DFT results

HfO₄Si (I4₁/amd), complex formed by antisite silicon on the hafnium sublattice and a boron-for-silicon substitution, charge -1, Cs symmetry, local vibrational mode: the highest of 3, mostly of atoms other than the defect's B, in a phonon gap by r2SCAN meta-GGA (remark: its lab check passed, but had no case like this) -> ¹¹B→¹⁰B isotope shift of the harmonic frequency for the defect's B atom 3.3 cm⁻¹, harmonic isotopic shift on replacing ¹⁶O with ¹⁸O at a site 1.57 Å from the defect's B -29.4 cm⁻¹
hafnium impurity occupying the titanium site at a head-to-tail 90° domain wall parallel to (101) in the tetragonal phase of PbTiO₃, charge 0, defect at (0.5, 0.5, 0.5) of the non-polar parent's cell, one defect per 89 Å² of wall by LDA on r²SCAN+rVV10 geometries (remark: not checked against measurements) -> domain-wall binding energy of the defect (positive = bound) 0.137 eV, magnitude of the defect energy difference between the two domains 0.004 eV